DFT results

Calculations on SiHF2* on Si-terminated C54-TiSi2(111) with rev-vdW-DF2 yield a shortest Si–Ti bond length between adsorbate and surface of 2.67 angstrom, a shortest Si-Si bond length at the adsorbate/surface interface of 2.82 angstrom, a maximum F–Si bond distance in the adsorbate of 1.64 angstrom and a Si-H bond length of the adsorbed species of 1.50 angstrom.